First-principles data

formula, space group, method, remark, energy of mixing from Y2Sc3In3N8 and Y2Sc3Al3N8 in the Pmm2 structure [meV/atom]
ordered YSc1.5AlIn0.5N4, Pmm2, r2SCAN meta-GGA, doubtful: the cell and its end members may not have kept one structure, 13.10
ordered YSc1.5Al0.5InN4, Pmm2, GGA-PBEsol, doubtful: it includes the strain energy of another functional's geometry, 3.637